Calculated properties

We ran HSE06 on r2SCAN geometries on an O atom (bonded to 4 In; 3.88 Å from the defect) at an O vacancy holding two H (charge 0; as two H on metals; the missing O was bonded to 3 In and 1 Zn; nearest metals In at 2.0 Å, In at 2.1 Å, In at 2.4 Å, Zn at 2.7 Å and In at 3.3 Å) in amorphous In-Zn oxide (In:Zn = 2:1) (remark: such values missed their lab check; a learned potential made the glass; the sign means little, as η is near 1) and found that its ¹⁷O quadrupole coupling constant (C_Q) is -1.32 MHz.